At the PBEsol level, ZrVRu2 [P4/mmm] shows a bulk modulus of 225 GPa.
At the PET-MAD-S 1.6+D3(BJ) (machine-learned potential) level, Be3CdS3Se [R3m, #160] shows a bulk modulus of 79 GPa.
According to LDA, SnBiTe3 [R-3, #148] has a bulk modulus of 29 GPa.
At the MACE-MPA-0 (machine-learned potential) level, Co2Ge2Si [P-3m1] shows a bulk modulus of 180 GPa.
At the PET-OMat-S (machine-learned potential) level, Mo2GaC [R3m, #160] shows a bulk modulus of 183 GPa.
According to PBEsol, In2GaBSb2As2 [Pmm2, #25] has a bulk modulus of 59 GPa.
According to PBEsol, Ti2WAl3 [Cmmm, #65] has a bulk modulus of 143 GPa.
At the SevenNet-0 (machine-learned potential) level, Ba2Mg3O5 [Immm, #71] shows a bulk modulus of 93 GPa.
According to PET-MAD-S 1.6 (machine-learned potential), CuGaZn [P4/nmm, #129] has a bulk modulus of 83 GPa.
According to MACE-MPA-0 (machine-learned potential), Mo2WMn6Pt3 [C2/m, #12] has a bulk modulus of 176 GPa.
At the PET-OMAD-S (machine-learned potential) level, ZrPd2Cd [Fm-3m, #225] shows a bulk modulus of 145 GPa.
At the PBEsol level, CaLa2Zn [P4mm] shows a bulk modulus of 29 GPa.
At the SevenNet-0 (machine-learned potential) level, Mn2FeSn3 [Cmmm] shows a bulk modulus of 90 GPa.
At the rVV10 level, WMo2SSe5 [Cm, #8] shows a bulk modulus of 51 GPa.
At the r2SCAN+rVV10 level, Hf3Te5Se [R3, #146] shows a bulk modulus of 28 GPa.
According to PET-MAD-S 1.6 (machine-learned potential), TaVSi4 [Cm, #8] (remark: doubtful: the cell is unstable against strain in DFT) has a bulk modulus of 131 GPa.